Simulation summary

AuAlSn in P4/nmm by r²SCAN → colour CIELAB (L*) 89, colour CIELAB (a*) 0.00, colour CIELAB (b*) 1, colour CIELAB (C*) 1